| formula | space group | system | method | remark | result |
|---|---|---|---|---|---|
| CuO (copper(II) oxide) | P4_2/mmc, No. 131 | - | WC | - | density of states within about 0.4 eV of the Fermi level 0.564 states/eV per atom |
| Sb2S3 (antimony(III) sulfide) | R-3m, No. 166 | - | r2SCAN+D3(BJ) | - | electron effective mass 0.22 m_e |
| Ga6PN5 | P31m | - | r2SCAN meta-GGA | - | Vickers hardness (empirical estimate) 14.77 GPa; longitudinal speed of sound in a polycrystal 7.232 km/s; transverse speed of sound in a polycrystal 4.143 km/s; elastic Debye temperature 588.7 K |
| TaWMoP3 | P3m1 | - | DFT (PBEsol) | - | lattice constant a 3.232 Å; lattice constant c 9.694 Å |
| molybdenite (molybdenum(IV) sulfide) | P6_3/mmc, No. 194 | bismuth atom occupying a sulfur lattice site, under +3.6% of biaxial strain in the (0001) plane, 1 in 16 | PBE+D3(BJ) | - | lattice constant a 3.261 Å; lattice constant c 12.18 Å; mean distance from the doped site to its 3 nearest neighbours 2.857 Å; change in volume per atom 2.180 % |
| TaP (tantalum phosphide) | P-6m2, No. 187 | (11-20) slab, 6.6 Å film | DFT (PBEsol) | - | mean distance to the nearest neighbour 2.463 Å; distance between the film's outermost nuclei 5.103 Å; shortest distance between two atoms 2.440 Å |
| NiCoSi2(0 0 1) surface | P2_1, No. 4 | 8.9 Å film | revPBE | doubtful: it includes the strain energy of another functional's geometry | surface energy 1.27 J/m2 |
| Sr4Sb4BiP3 | I4mm, No. 107 | - | r2SCAN meta-GGA | - | calculated band gap 0.00 eV |
| ZnCd3Se4(11-20) surface | P3m1, No. 156 | 4.2 Å film | HSE06@PBE | - | electron affinity 3.42 eV |
| AlGaNP | P3m1, No. 156 | - | PET-OMAD-S+D3(BJ) (machine-learned potential) | - | volume 14.6 Å³/atom |
| bcc iron | Im-3m, No. 229 | substitutional niobium impurity, 1 in 32 | DFT (PBEsol) | - | density of states within about 0.4 eV of the Fermi level 0.876 states/eV per atom; spin polarisation near the Fermi level 27.91 %; net spin moment of the cell 65.06 μB; largest spin moment on one atom 2.290 μB |
| stumpflite (PtSb) | - | (11-20) slab, 6.3 Å film | DFT (PBE) | - | work function 4.73 eV |
| perovskite potassium magnesium trifluoride | - | neutral vacancy on the potassium sublattice, 40-atom cell, from the pure elements | DFT-LDA | doubtful: it includes the strain energy of another functional's geometry | formation energy 7.21 eV |
| Hg3O2Cl2 | P2_1/c, No. 14 | - | MACE-MPA-0 (machine-learned potential) | - | formation energy -0.56 eV/atom |
| beta-iron monoboride(0 0 1) surface | Pnma, No. 62 | 7.9 Å film | DFT (PBEsol) | - | surface energy 3.30 J/m2 |
| ZrTiSrBaO6 | Pmmm, No. 47 | - | rigid-ion Morse (force field) | - | bulk modulus 172 GPa |